| Compound | Symmetry | System | Functional | Remark | E_surf [J m⁻²] | measured |
|---|---|---|---|---|---|---|
| KInS2 (11-20) surface | R-3m | 7.9 Å thick film | PBE+D3(BJ) | doubtful: it includes the strain energy of another functional's geometry | 0.42 | - |
| Ru2GeSi | P21 | (001) surface, 9.5 Å film | PET-OMat-S (machine-learned potential) | - | 2.02 | - |
| wurtzite GaP (10-10) surface | - | 13.3 Å thick film | GGA-PBEsol | - | 0.76 | GaP (zinc-blende, F-43m): surface energy 1.9 J/m² ((110) face) |
| HfO2 | P42/nmc | (100) surface, 12.4 Å film | GGA-PBEsol | - | 1.49 | - |
| rutile TiO2 | P42/mnm | (110) surface, 6.6 Å film | RPBE | - | 0.19 | TiO2 (rutile, P42/mnm): mean surface energy 2.2 J/m² (calorimetry) |
| AuGa2 (111) surface | Fm-3m | 10.7 Å thick film | PET-OMat-S (machine-learned potential) | - | 0.51 | - |
| MgZnO2 | Pmn21 | (100) surface, 9.9 Å film | revPBE | doubtful: it includes the strain energy of another functional's geometry | 0.99 | - |
| ThCu2 (11-20) surface | P6/mmm | 10.8 Å thick film | r2SCAN+SOC | doubtful: it includes the strain energy of another functional's geometry | 1.64 | - |
| Cr3GeN (100) surface | P-421m | 7.9 Å thick film | GGA-PBE | doubtful | 2.13 | - |
| B2 IrAl (110) surface | - | 12.7 Å thick film | GGA-PBEsol | - | 2.05 | - |
| alpha-ZnCl2 (110) surface | - | 6.2 Å thick film | GGA-PBE | - | 0.21 | - |
| BeSnAs2 (11-20) surface | R3m | 5.9 Å thick film | LDA | - | 0.83 | - |
| ZrPtSi (001) surface | Pnma | 18.8 Å thick film | rev-vdW-DF2 | doubtful: it includes the strain energy of another functional's geometry | 2.60 | - |
| Sr3As4 (010) surface | Fdd2 | 8.9 Å thick film | GGA-PBEsol | - | 0.55 | - |
| SnSi2N4 (010) surface | P21/m | 7.6 Å thick film | PET-OMAD-S (machine-learned potential) | - | 1.99 | - |
| cubic ZrN (001) surface | - | 13.7 Å thick film | r²SCAN | - | 1.55 | - |
| Y2AlSnSi2 | C2/m | (010) surface, 4.2 Å film | revPBE | - | 0.88 | - |
| antifluorite Mg2Sn | Fm-3m | (111) surface, 7.8 Å film | SevenNet-l3i5 (machine-learned potential) | - | 0.35 | - |
| ZrTaC2 | P4/mmm | (110) surface, 9.2 Å film | LDA | doubtful: it includes the strain energy of another functional's geometry | 1.79 | - |
| LiCaN (010) surface | Pnma | 7.3 Å thick film | GGA-PBEsol | - | 1.05 | - |
| Mg2CdZn2Te5 (010) surface | Imm2 | 8.9 Å thick film | CHGNet 0.3.0 (machine-learned potential) | - | 0.13 | - |
| ScInN2 (110) surface | P4/mmm | 4.5 Å thick film | r²SCAN | - | 1.08 | - |
| Sr | Im-3m | (110) surface, 13.2 Å film | SevenNet-l3i5 (machine-learned potential) | - | 0.14 | - |
| zinc-blende ZnTe (110) surface | - | 10.7 Å thick film | GGA-PBEsol | - | 0.34 | surface energy 0.56 J/m² ((110) face, fracture energy, fracture experiments) |
| In2NP (11-20) surface | P3m1 | 5.7 Å thick film | GGA-PBE | - | 0.58 | - |
| chalcopyrite CuGaSe2 (110) surface | I-42d | 7.9 Å thick film | GGA-PBEsol | - | 0.44 | - |
| TiMoCu2 (010) surface | Pmn21 | 9.6 Å thick film | PET-OMat-S (machine-learned potential) | - | 1.28 | - |
| MoNi (101) surface | P4/mmm | 10.7 Å thick film | GGA-PBEsol | - | 2.57 | - |
| χ-WCo3 (0001) surface | - | 8.2 Å thick film | EAM (force field) | - | 1.80 | - |
| BaLa2HfO6 (001) surface | P21/c | 8.7 Å thick film | WC | doubtful: it includes the strain energy of another functional's geometry | 1.12 | - |
| MoAl12 (001) surface | Im-3 | 11.3 Å thick film | SevenNet-l3i5 (machine-learned potential) | - | 0.99 | - |
| MgAl4 (010) surface | P-1 | 18.8 Å thick film | LDA | doubtful: it includes the strain energy of another functional's geometry | 1.07 | - |